| Crystal | System | Method | Remark | As 3d5/2 BE (vs. E_vac of the adsorbate-free surface, one-point calibration to experiment) [eV] |
|---|---|---|---|---|
| bare (110) face of GaAs | surface As atom (bonded to 3 Ga, and to F of the adsorbate; 0.4 Å below the adsorbate-free surface's top heavy atom) beside reacted XeF2 (split into Xe (with no bond to the surface), F (on Ga) and F (on As)), coverage 0.74 per nm² | PBEsol ΔSCF on r2SCAN+rVV10 geometries | its lab check passed, but had no case like this; its calibration, in a metal, may not carry over; other products may be lower | 46.94 |